amorphous oxide with a metal composition of In:Ga:Zn = 3:1:2, In atom (bonded to 5 O; 2.58 Å from the defect) at interstitial H (charge +1; as a hydroxyl; nearest metals Ga at 2.4 Å, In at 2.6 Å, In at 2.6 Å, Zn at 2.7 Å and In at 2.8 Å)
functional: r2SCAN
remark: not checked against measurements; a learned potential made the glass; without the cell's charged background, about 0.2 eV higher per unit of positive charge; with the core hole its sign may differ
initial-state indium 1s core-electron binding energy minus its mean value in the film without defects: 0.43 eV
initial-state contribution to the In 1s binding energy shift, referenced to the same atom with no defect present: 0.36 eV

amorphous ternary oxide containing indium and zinc in a mole ratio of 2 to 1, In atom (bonded to 4 O; 2.74 Å from the defect) at interstitial H (charge -1; as H on metal; nearest metals In at 1.8 Å, In at 2.1 Å, In at 2.7 Å, Zn at 3.1 Å and Zn at 3.4 Å)
functional: r2SCAN
remark: not checked against measurements; a learned potential made the glass; usually not the lowest form at this charge; without the cell's charged background, about 0.2 eV higher per unit of positive charge; with the core hole its sign may differ
initial-state indium 1s core-electron binding energy minus its mean value in the film without defects: 0.33 eV
initial-state contribution to the In 1s binding energy shift, referenced to the same atom with no defect present: 0.08 eV

low-density amorphous InGaZnO4 (4.75 g/cm³), In atom (bonded to 5 O; 3.90 Å from the defect) at interstitial H (charge +1; as a hydroxyl; nearest metals Zn at 2.4 Å, In at 2.5 Å, Zn at 2.6 Å, Ga at 3.3 Å and Ga at 3.7 Å)
functional: r2SCAN
remark: not checked against measurements; a learned potential made the glass; without the cell's charged background, about 0.2 eV higher per unit of positive charge; with the core hole its sign may differ
initial-state indium 1s core-electron binding energy minus its mean value in the film without defects: -0.39 eV
initial-state contribution to the In 1s binding energy shift, referenced to the same atom with no defect present: 0.06 eV

amorphous oxide with a metal composition of In:Ga:Zn = 10:1:1, In atom (bonded to 5 O; 3.61 Å from the defect) at an O vacancy (charge 0; the missing O was bonded to 3 In; nearest metals In at 1.3 Å, In at 1.9 Å, In at 2.5 Å, In at 3.6 Å and In at 3.6 Å)
functional: r2SCAN
remark: not checked against measurements; a learned potential made the glass; includes a lasting rearrangement of the glass; with the core hole its sign may differ
initial-state indium 1s core-electron binding energy minus its mean value in the film without defects: 0.19 eV
initial-state contribution to the In 1s binding energy shift, referenced to the same atom with no defect present: -0.03 eV

amorphous oxide with a metal composition of In:Ga:Zn = 1:1:2, In atom (bonded to 6 O; 2.83 Å from the defect) at interstitial H (charge +1; as a hydroxyl; nearest metals Zn at 2.3 Å, Zn at 2.6 Å, Zn at 2.6 Å, In at 2.7 Å and In at 2.8 Å)
functional: r2SCAN
remark: not checked against measurements; a learned potential made the glass; without the cell's charged background, about 0.2 eV higher per unit of positive charge; with the core hole its sign may differ
initial-state indium 1s core-electron binding energy minus its mean value in the film without defects: -0.24 eV
initial-state contribution to the In 1s binding energy shift, referenced to the same atom with no defect present: -0.09 eV

amorphous ternary oxide containing indium and zinc in a mole ratio of 5 to 1, In atom (bonded to 6 O; 3.99 Å from the defect) at an O vacancy (charge 0; the missing O was bonded to 4 In; nearest metals In at 2.0 Å, In at 2.1 Å, In at 2.3 Å, In at 2.4 Å and In at 3.5 Å)
functional: r2SCAN
remark: not checked against measurements; a learned potential made the glass; it may ionize in a larger cell; with the core hole its sign may differ
initial-state indium 1s core-electron binding energy minus its mean value in the film without defects: -0.02 eV
initial-state contribution to the In 1s binding energy shift, referenced to the same atom with no defect present: 0.08 eV

amorphous In-Zn oxide (In:Zn = 1:1), In atom (bonded to 5 O; 3.23 Å from the defect) at an O vacancy holding two H (charge +2; as one H on metal and a hydroxyl; the missing O was bonded to 2 In and 1 Zn; nearest metals Zn at 1.9 Å, In at 2.0 Å, In at 2.3 Å, In at 3.2 Å and In at 3.4 Å)
functional: r2SCAN
remark: not checked against measurements; a learned potential made the glass; without the cell's charged background, about 0.2 eV higher per unit of positive charge; with the core hole its sign may differ
initial-state indium 1s core-electron binding energy minus its mean value in the film without defects: 0.32 eV
initial-state contribution to the In 1s binding energy shift, referenced to the same atom with no defect present: 0.20 eV

amorphous oxide with a metal composition of In:Ga:Zn = 4:2:3, In atom (neighbours O at 2.15, 2.16, 2.16, 2.28 and 2.35 Å; H at 1.93 Å; nearest metal Ga at 3.14 Å; 1.93 Å from the defect) at an O vacancy holding two H (charge +2; as one H on metal and a hydroxyl; the missing O was bonded to 4 In; nearest metals In at 2.1 Å, In at 2.3 Å, In at 2.6 Å, In at 2.6 Å and In at 3.3 Å)
functional: r2SCAN
remark: not checked against measurements; a learned potential made the glass; without the cell's charged background, about 0.2 eV higher per unit of positive charge; with the core hole its sign may differ
initial-state indium 1s core-electron binding energy minus its mean value in the film without defects: 0.40 eV
initial-state contribution to the In 1s binding energy shift, referenced to the same atom with no defect present: 0.41 eV

amorphous oxide with a metal composition of In:Ga:Zn = 5:1:6, In atom (bonded to 5 O; 2.67 Å from the defect) at interstitial H (charge -1; as a hydroxyl; nearest metals In at 2.6 Å, In at 2.7 Å, In at 2.7 Å, Zn at 2.8 Å and Ga at 2.9 Å)
functional: r2SCAN
remark: not checked against measurements; a learned potential made the glass; metals trap two of the electrons, and in HSE06 such forms are almost never as stable as charge +1; includes a lasting rearrangement of the glass; without the cell's charged background, about 0.2 eV higher per unit of positive charge; with the core hole its sign may differ
initial-state indium 1s core-electron binding energy minus its mean value in the film without defects: 0.02 eV
initial-state contribution to the In 1s binding energy shift, referenced to the same atom with no defect present: 0.02 eV

amorphous oxide with a metal composition of In:Ga:Zn = 4:1:1, In atom (bonded to 5 O; 3.70 Å from the defect) at interstitial H (charge +1; as a hydroxyl; nearest metals Ga at 2.4 Å, In at 2.6 Å, In at 2.6 Å, In at 2.9 Å and Ga at 3.2 Å)
functional: r2SCAN
remark: not checked against measurements; a learned potential made the glass; without the cell's charged background, about 0.2 eV higher per unit of positive charge; with the core hole its sign may differ
initial-state indium 1s core-electron binding energy minus its mean value in the film without defects: 0.68 eV
initial-state contribution to the In 1s binding energy shift, referenced to the same atom with no defect present: 0.08 eV

amorphous In-Ga oxide (In:Ga = 3:1), In atom (bonded to 6 O; 3.58 Å from the defect) at interstitial H (charge +1; as a hydroxyl; nearest metals In at 2.7 Å, In at 2.8 Å, In at 2.8 Å, In at 3.0 Å and In at 3.0 Å)
functional: r2SCAN
remark: not checked against measurements; a learned potential made the glass; includes a lasting rearrangement of the glass; without the cell's charged background, about 0.2 eV higher per unit of positive charge; with the core hole its sign may differ
initial-state indium 1s core-electron binding energy minus its mean value in the film without defects: -0.03 eV
initial-state contribution to the In 1s binding energy shift, referenced to the same atom with no defect present: 0.35 eV

amorphous ternary oxide containing indium and zinc in a mole ratio of 1 to 2, In atom (bonded to 5 O and 1 H; to 6 O without the defect; 2.21 Å from the defect) at an O vacancy holding two H (charge +2; as one H on metal and a hydroxyl; the missing O was bonded to 2 In and 2 Zn; nearest metals Zn at 1.9 Å, In at 2.0 Å, In at 2.3 Å, Zn at 3.0 Å and Zn at 3.5 Å)
functional: r2SCAN
remark: not checked against measurements; a learned potential made the glass; without the cell's charged background, about 0.2 eV higher per unit of positive charge; with the core hole its sign may differ
initial-state indium 1s core-electron binding energy minus its mean value in the film without defects: 0.39 eV
initial-state contribution to the In 1s binding energy shift, referenced to the same atom with no defect present: 0.52 eV